Computed values

Within HSE06 on r2SCAN geometries, an In atom (bonded to 4 O; to 5 O without the defect; 2.75 Å from the defect) at an O vacancy holding two H (charge +2; as one H on metal and a hydroxyl; the missing O was bonded to 4 In; nearest metals In at 2.0 Å, In at 2.1 Å, In at 2.7 Å, In at 2.8 Å and In at 3.8 Å) in non-crystalline In$_{2}$O$_{3}$ (remark: such values missed their lab check, which had only other elements; a learned potential made the glass) is found to have a C_Q(¹¹⁵In) of 269 MHz.
A Hf interstitial in monoclinic HfO$_{2}$ (total magnetic moment 1 μB for q = +1 and 0 μB for q = 0, metastable configuration at q = 0) was studied in hybrid DFT (HSE06), where its ΔQ in the one-dimensional configuration coordinate diagram (+1/0) equals 2.39 amu^½ Å and its ΔR$_{max}$ between charge states +1 and 0 equals 0.13 Å.